Q: What does r2SCAN+rVV10 give for AsCl3 adsorbed on the bare (111) facet of Cu (coverage 1.14 per nm², reacted: split into As (on Cu) and 3 × Cl (on Cu), 3 As-Cl bonds opened) (remark: this method missed its lab check; other products may be lower)?
A: The reactive adsorption energy from the gas (negative if exothermic) is -4.44 eV.

Task: estimate the LDA result for antipolar orthorhombic (Pbca) HfO2 with Ce on 25% of the cation sites (stress-free, one quasi-random Hf24Ce8O64 cell) (remark: not checked against measurements).
Answer: calculated band gap (counting any defect levels) 2.1 eV

Q: What does r²SCAN give for the Σ21 (541)[-111] symmetric tilt grain boundary in diamond-cubic Si (remark: from thin grains and few k-points, so it can be tenths of an eV off; the cell has a built-in field; may depend on the cell's size)?
A: The calculated band gap is 1.05 eV.

Task: estimate the HSE06 on r2SCAN geometries result for an H atom (neighbours Ga at 1.56 Å (which has 3 O), Zn at 1.91 Å (3 O); nearest O at 2.53 and 2.68 Å) at an O vacancy holding one H (charge +1; as H on metal; the missing O was bonded to 1 In, 1 Ga and 2 Zn; nearest metals Ga at 1.7 Å, Zn at 2.1 Å, Zn at 2.3 Å, In at 2.8 Å and Ga at 3.5 Å) in In-Ga-Zn oxide (amorphous, 1:3:2 metal atomic ratio) (remark: such values missed their lab check, which had only other elements; a learned potential made the glass).
Answer: quadrupole coupling C_Q of ²H 0.087 MHz and field-gradient asymmetry η 0.13

Task: estimate the transition-state theory on HSE06-D3(BJ)//r2SCAN+rVV10 result for the reaction O-[C6H11]* + Hf(NMe2)4 → O-Hf(NMe2)3* + [C6H11]NMe2 (Hf(NMe2)4 = tetrakis(dimethylamido)hafnium) at a full inhibitor layer of 3-hexyne (bound by hexyne + H* → C6H11*; 2.7 per nm²), less one molecule per cell, on amorphous TiO2 surface bearing 4.1 OH groups per nm² (surface cell area 1.46 nm², p = 10 Pa) (remark: not checked against measurements; one patch of a glass that a learned potential made; with estimated vibrations).
Answer: log10 of the rate constant of the reaction from the adsorbed state in s⁻¹ (250 °C) 2.1

Q: What does r²SCAN give for an In atom (bonded to 6 O; 3.76 Å from the defect) (the lower in shift of 2 such) at an O vacancy holding one H (charge +1; as H on metal; the missing O was bonded to 1 In and 3 Zn; nearest metals Zn at 1.9 Å, Zn at 2.3 Å, In at 2.6 Å, Zn at 2.9 Å and Ga at 3.2 Å) in a-InGaZnO4 (cooling rate 270 K/ps) (remark: not checked against measurements; a learned potential made the glass; includes a lasting rearrangement of the glass; without the cell's charged background, about 0.2 eV higher per unit of positive charge; with the core hole its sign may differ)?
A: The initial-state In 1s binding-energy shift (relative to its element's mean in the defect-free film) is -0.92 eV and the initial-state In 1s binding-energy shift (relative to the same atom without the defect) is -0.25 eV.

Task: estimate the optB88-vdW//rev-vdW-DF2 result for the elementary step AlClI2* → AlI2* + Cl* at the Al/Co-terminated (110) surface of CoAl (remark: this method puts whole depositions too far uphill; an adsorbate has partly split; a bond is so stretched that an adsorbate may be little more than its pieces).
Answer: reaction energy (each species adsorbed separately) 0.17 eV

Q: What does transition-state theory on HSE06-D3(BJ)//r2SCAN+rVV10 give for the reaction Mo(C6H6)(C6H6·H)* + H2 → MoH(C6H6)* + C6H6·H2 on amorphous SiO2 with 4.1 OH per nm², carrying the product of O-H* + Mo(C6H6)2 → O-Mo(C6H6)(C6H6·H)* (surface cell area 1.45 nm², p = 10 Pa) (remark: not checked against measurements; a lower path may exist; one patch of a glass that a learned potential made; the precursor's own reaction is doubtful; the saddle covers only part of the step; the slab has a lower form)?
A: The log10 of the net rate per site in s⁻¹, ignoring competing reactions (150 °C) is -9.7, the log10 of the net rate per site in s⁻¹, ignoring competing reactions (250 °C) is -6.4, the log10 of the net rate per site in s⁻¹, ignoring competing reactions (350 °C) is -4.4 and the log10 of the net rate per site in s⁻¹, ignoring competing reactions (450 °C) is -3.2.